Calculated properties

Compound; System; Functional; Remark; Gallium-71 quadrupolar coupling C_Q [MHz]
low-density amorphous structure of InGaZnO4 at 4.75 grams per cubic centimetre; Ga atom (bonded to 4 O at 1.81 to 1.86 Å), defect-free, quenched sample 3; HSE06 on r2SCAN geometries; "such values missed their lab check; a learned potential made the glass"; 12.0